tetragonal PdMo₂Hf₃ [P4/mmm, No. 123] (lattice parameters set to Nb₃Mo₂Pd values) was studied in DFT (r2SCAN), where its ρλ along the c-axis equals 13.65 10⁻¹⁶ Ω m².

tetragonal CdZnAgTi [P4mm, No. 99] was studied in DFT (PBEsol), where its formation energy equals -0.11 eV atom⁻¹.

monoclinic BiSbSTe₂ [Cm, No. 8] (+2% uniaxial deformation along [010], cell otherwise fixed) was studied in rVV10, where its lowest optical phonon frequency at Γ (imaginary shown as negative) equals -41.13 cm⁻¹.

Within DFT (PBEsol), trigonal PbSWO₆ [P3, No. 143] is found to have an average electron effective mass of 1.11 m0.